With r²SCAN, we obtain for a neutral O interstitial in Sr4HfCoO8 [Cmmm] (28-atom cell, from the pure elements) (remark: doubtful) a defect formation energy of 0.41 eV.
Calculations on a neutral Ca vacancy defect (7-fold site) in Ca$_3$RhZn$_3$ [P$\bar{1}$, #2] (28-atom simulation cell, with respect to the elemental phases) with HSE06 (remark: doubtful: it includes the strain energy of another functional's geometry) yield a defect formation energy of 0.68 eV.
Calculations on a neutral native Sn interstitial in AuSn$_2$Sb [R3m, #160] (28-atom simulation cell, with respect to the elemental phases) with MS-B86bl (remark: doubtful: it includes the strain energy of another functional's geometry) yield a defect formation energy of 0.33 eV.
Calculations on neutral antisite Sn on the Se sublattice (next to 3 Ge and 3 Sn) in Sn$_3$Ge$_4$Se$_2$Te$_5$ [Cm, #8] (42-atom simulation cell, with respect to the elemental phases) with GGA-PBEsol yield a defect formation energy of 1.45 eV.
Calculations on a neutral Te vacancy defect (site 2 of 2) in TlAsTe$_2$ [R3m, #160] (28-atom simulation cell, with respect to the elemental phases) with WC (remark: doubtful: it includes the strain energy of another functional's geometry) yield a defect formation energy of 1.83 eV.
With GGA-PBEsol, we obtain for a neutral Sc vacancy defect (site 2 of 2) in ScAl$_2$N$_3$ [P3m1, #156] (48-atom simulation cell, with respect to the elemental phases) a defect formation energy of 9.76 eV.
Calculations on a neutral Al vacancy (next to 4 Sb) in Al5PAsSb3 [R3m] (40-atom cell, from the pure elements) with PET-MAD-S 1.6 (machine-learned potential) yield a defect formation energy of 2.53 eV.
With GGA-PBEsol, we obtain for a neutral vanadium vacancy defect in V$_2$WB$_6$ [P6/mmm, #191] (27-atom simulation cell, with respect to the elemental phases) a defect formation energy of 1.66 eV.